Calculations on P42/mnm MgF2(110) on Fm-3m PbS(110), fit 3 with r2SCAN+rVV10 with HSE06 band edges yield a hole barrier from MgF₂ into PbS of -6.42 eV and an electron barrier from PbS into MgF₂ of 2.77 eV.
With r2SCAN+rVV10 with HSE06 band edges, we obtain for the R3̄m HgIn (101̄4)/I4̄2d CuGaTe₂ (103) interface (remark: this method failed a lab check: a barrier's change between two metals on one substrate) an n-type barrier height of 0.843 eV and a p-type barrier height of 0.357 eV.